DFT results

HfO$_{2}$:Ca (Pca2₁, 6.25% cation-site substitution, 3.12% of O sites vacant for charge balance), zero external stress, one Hf$_{30}$Ca$_{2}$O$_{62}$ SQS supercell, one domain, index 1 for the long axis and 3 for the polar axis, pointing along P relative to fluorite / LDA (remark: not checked against measurements) / elastic constant C44 87 GPa / elastic constant C55 84 GPa / elastic constant C66 117 GPa